Calculated properties

r2SCAN meta-GGA run on Ta6Zn7 (R-3m, No. 166), (01-12)-oriented surface, top layer TaZn2, then Ta finished: workfunction = 4.29 eV